First-principles data

Crystal; Space group; System; Method; Remark; Result
amorphous phase of In-Ga-Zn-O with 1:3:6 cation stoichiometry; -; O atom (neighbours Ga at 1.83 Å (which has 4 O), Zn at 1.99 Å (4 O), Zn at 2.08 Å (5 O), Ga at 2.21 Å (5 O)), defect-free, quenched sample 2, 1 eV broadening, energy scale calibrated to ZnO's measured peak; r2SCAN with a full core hole; "not checked against measurements; a learned potential made the glass"; "O K-edge XANES peak height (absolute cross section, peak 1 of 3) 1.29 Mb; O K-edge XANES peak height (absolute cross section, 2nd of 3 peaks) 0.59 Mb; O K-edge NEXAFS cross section at the 3rd of 3 maxima 0.41 Mb"
monoclinic HfO2; P21/c; Ag on Hf's site, net spin 1 μB at charge +2 and 0 μB at charge +1, in a metastable form at charge +1; HISS; -; "configuration coordinate displacement ΔQ for the +2/+1 transition 3.24 amu^½ Å; maximum atomic displacement between charge states +2 and +1 0.13 Å"
clean W(110); -; "reaction [C2H6N]* + Hf(OtBu)4 → OtBu* + [C2H6N]Hf(OtBu)3 (Hf(OtBu)4 = tetrakis(tert-butoxo)hafnium) at a full inhibitor layer of bis(dimethylamino)dimethylsilane (bound by SiMe2(NMe2)2 → SiC4H12N* + C2H6N*; 1.3 per nm²), 1.48 nm² cell"; r2SCAN+rVV10; "not checked against measurements; from a constrained structure, not a true saddle"; "ETS relative to the separated reactants 3.56 eV; barrier height measured from the adsorbed state 4.48 eV"
zinc-blende GaAs; F4̄3m; oxygen interstitial, charge -2, no free-carrier scattering; PBEsol (partly with r2SCAN force constants) + T-matrix and Boltzmann transport; "the same calculation in r2SCAN missed its lab check on dopants that give free carriers; the defect's scattering is probably a little low"; "defect density required to reduce the lattice thermal conductivity by 10% at 300 K 9.3e+18 cm⁻³; defect density required to reduce the lattice thermal conductivity by 50% at 300 K 1.4e+20 cm⁻³"
diamond-cubic Ge; Fd-3m; vacancy of Ge next to a vacancy of Ge, at the measured lattice, charge -3, spin 1/2, about C1 symmetry, nucleus: Ge with 4 Ge at 2.45 to 2.52 Å, 2.52 Å from the atom with the most spin; r2SCAN on HSE06 geometries; "probably depends on the cell's size; sensitive to the k-mesh; rough, as it's sensitive to the k-mesh; the isotropic part lacks core polarization"; "isotropic ⁷³Ge hyperfine constant -17.9 MHz; anisotropic ⁷³Ge hyperfine coupling constant b (A∥ = a + 2b) -2.05 MHz"
amorphous SiO₂ dried to 1.4 free OH per nm², with strained Si atoms exposed; -; reaction MoCl5 → MoCl4* + Cl* (opening one of the surface's Si-O bonds), 1.45 nm² cell, gas at 10 Pa; transition-state theory on optB88-vdW//r2SCAN+rVV10; "r2SCAN+rVV10 missed its lab check on sticking probabilities; an upper limit; no saddle was found; one patch of a glass that a learned potential made; the slab has a lower form"; log10 γ (γ = reaction probability per collision) at 250 °C 0.0
a shorted capacitor of polar (Pca21) Hf0.5Zr0.5O2 (111) between Ru(0001) electrodes; -; 6 cation planes thick, ordered alloy, hcp Ru strained to fit the film, abrupt single-domain model, polarization counted from cubic fluorite, with 1 O added for each outermost cation at its top interface, polarized toward the top interface; r2SCAN+rVV10; "not checked against measurements; includes any change in the interface's reconstruction"; uncorrected ΔEox (stoichiometric → oxidised interface, vs. O₂ at 0 K) -2.74 eV per O added
alpha-Al2O3; R-3c; Ge on Al's site, charge -1, no free-carrier scattering, 1e20 defects/cm³, averaged over directions; r2SCAN + T-matrix and Boltzmann transport; this method missed its lab check on dopants that give free carriers; phonon thermal conductivity at 300 K with the defect's mass mismatch but unchanged force constants 34.1 W/(m·K)